Calculated properties

PBEsol + Boltzmann transport with electron-phonon scattering gives epsilon-TiH₂ (I4/mmm) (remark: the same calculation in r2SCAN missed its lab check on Hall coefficients for a constant mean free path) an ordinary low-field Hall coefficient RH for B ∥ a at 295 K (negative for electrons) of -3.79 ×10⁻¹⁰ m³/C, a normal Hall coefficient at 295 K in a weak magnetic field parallel to c (negative for n-type conduction) of -7.17 ×10⁻¹⁰ m³/C, a directional mean of the ordinary Hall coefficient for ωcτ ≪ 1 at 295 K (RH < 0 for electrons) of -4.91 ×10⁻¹⁰ m³/C and a μ_Hall (295 K, e-ph scattering only, from direction-averaged quantities) of 19 cm2/V·s.
ωB97M-V/SMD//B3LYP-D4 gives Si-N bond breaking by HF + H₃O⁺ (aqueous, SiO_xN_y cluster model Si(OSiH₃)(NH₂)₂-NHSiH₃) (3 further explicit waters, etchant at 1 mol/L, its parts already together, associative path) (remark: this method missed its lab check) an electronic energy of the third intermediate (an adduct) with respect to the isolated reactants of -185.9 kJ/mol, an Eel(TS4, H transfer) − Eel(separated reactants) of -161.9 kJ/mol, an electronic energy of the adduct formed as the fourth intermediate, taking the reactants at infinite separation as zero of -167.2 kJ/mol, an electronic energy of the fifth transition state relative to the separated reactants (2 H transfers) of -159.3 kJ/mol, an electronic energy of the fifth intermediate (adduct) relative to the separated reactants of -229.7 kJ/mol and an electronic energy of the sixth transition state relative to the separated reactants (Si-N breaks) of -194.7 kJ/mol.
r2SCAN+rVV10 predicts that CF4 adsorbed on bare TiN(100) (coverage 0.86 per nm², intact) (remark: the program warned about an electronic state) has a shortest F-Ti bond length between adsorbate and surface of 2.75 angstrom and a largest C-F bond length change, adsorbed minus free molecule of 0.008 angstrom.
PBEsol gives a freestanding 2.97-nm-thick (0001)-oriented thin film of hexagonal Co (P6₃/mmc) (15 atomic layers) a maximum magnetic moment per atomic site of 1.68 Bohr magnetons, a lowest signed atom-resolved magnetic moment (positive along the largest moment) of 1.56 Bohr magnetons and a summed site magnetic moments Σm_i per 15-atom cell of 23.74 Bohr magnetons.
r2SCAN+rVV10 gives the reaction SiCl2(g) → SiCl2* (addition to dangling bonds; the Si atom bridges the two sites) at the two atoms of one dimer (bare Ge and bare Ge) on clean Ge(001)-(2×1) surface (2.56 nm² cell) (remark: not checked against measurements; one of the step's bonds has already formed) an energy of adsorption before reaction, with negative values for bound states of -1.42 eV.
DD-RSH-CAM predicts that a substitutional antimony impurity at the sulfur site (SbS) in 2H-MoS₂ (P6₃/mmc) (remark: may be too deep; this method missed its lab check) has a (0/-1) CTL above the VBM of 0.15 eV and a (0/-1) CTL below the CBM of 1.32 eV.
r2SCAN with HSE06 band edges gives a substitutional silicon impurity at the oxygen site (SiO) in ferroelectric orthorhombic HfO₂ (on the 4a site with 3 Hf + 1 O neighbours at a mean 2.21 Å) (remark: a further charge may be stable) a highest thermodynamically stable charge state of 6 e and a lowest stable net charge of -2 e.
optB88-vdW//rev-vdW-DF2 gives adsorbed (CH₃)₃CNH on β-phase Mo₂N(001) with a mixed Mo–N termination (remark: the same calculation in rev-vdW-DF2 missed its lab check) a formation energy (gas-phase references: CH₄, NH₃, H₂) of 1.15 eV.
rev-vdW-DF2 predicts that Co(CH₂CHCH)(CO)₃ adsorbed on the Co/Si termination of CoSi(100) has a longest C-C bond length in the adsorbate of 1.48 angstrom and a longest C-O bond length in the adsorbate of 1.21 angstrom.
r2SCAN on PBEsol geometries predicts that a random distribution of rhodium vacancies in cubic RhAl (Pm3̄m) (11.8 per 100 lattice sites, or 24% of the Rh sites) has an approximate percentage of the projected density of states at EF on Rh atoms of 88 % and an approximate percentage of the projected density of states at EF on Al atoms of 12 %.
r2SCAN+rVV10 predicts that the reaction Al* + 3 F* + H2(g) → Al vacancy + AlHF2(g) + HF(g) at a top Al atom (originally bonded to 3 F and 3 O) on F-terminated α-Al₂O₃(0001) (10.2 F/nm²) (in a rebuilt form of the surface, 1.37 nm² cell) (remark: this method missed its lab check on which materials etch; the starting site has a lower form; the surface has many rebuilt forms, and lower ones may exist) has an overall reaction energy per removed atom of 6.35 eV.
r2SCAN+rVV10 with HSE06 band edges predicts that a substitutional arsenic impurity at the nitrogen site (AsN) in h-BN (with the pure elements as reservoirs) (remark: not converged with the cell's size; not checked against measurements) has a formation energy with the Fermi level at midgap of 6.77 eV and a favored charge state for the Fermi level at the gap center of 0.00 e.
PBEsol (partly with r2SCAN force constants) + T-matrix and Boltzmann transport gives Ge on Be's site in wurtzite BeO (P63mc) (charge +2, no free-carrier scattering, 1e20 defects/cm³) (remark: the same calculation in r2SCAN missed its lab check on dopants that give free carriers; the defect's scattering is probably a little low) a mode-averaged phonon-defect scattering rate at 3 THz with only the interatomic force constants (IFCs) perturbed of 0.37 ns⁻¹, a mode-averaged phonon-defect scattering rate at 4 THz with only the interatomic force constants (IFCs) perturbed of 1.3 ns⁻¹, a mode-averaged phonon-defect scattering rate at 6 THz with only the interatomic force constants (IFCs) perturbed of 8.5 ns⁻¹, a mode-averaged phonon-defect scattering rate at 8 THz with only the interatomic force constants (IFCs) perturbed of 45 ns⁻¹, a mode-averaged phonon-defect scattering rate at 12 THz with only the interatomic force constants (IFCs) perturbed of 62 ns⁻¹ and a mode-averaged phonon-defect scattering rate at 16 THz with only the interatomic force constants (IFCs) perturbed of 120 ns⁻¹.
r2SCAN with HSE06 band edges predicts that Gd on Ge's site in zinc-blende GeSi (F-43m) (with chemical potentials relative to the elements of 0 eV for Gd and 0 eV for Ge) (remark: not converged with the cell's size; the guest's 4f shell is frozen; not checked against measurements) has an energy of formation for net charge +1 with the electron chemical potential at the VBM of 2.11 eV, an energy of formation for net charge 0 with the electron chemical potential at the VBM of 2.38 eV, an energy of formation for net charge -1 with the electron chemical potential at the VBM of 2.77 eV and a formation energy with the Fermi level at midgap of 2.22 eV.
r2SCAN gives the intrinsic SF on (111) in cubic Ir (Fm3̄m) (in a short supercell) (remark: rough) an expansion normal to the fault plane of 0.00 angstrom.
r2SCAN gives a substitutional oxygen impurity at the phosphorus site (OP) in zinc-blende AlP (F4̄3m) (charge +1, O relaxed off the site) an on-site force constant of O along the softest direction of 5.9 eV/Å², a middle eigenvalue of the on-site force-constant matrix of O of 11.2 eV/Å² and a largest eigenvalue of the on-site force-constant matrix of O of 11.2 eV/Å².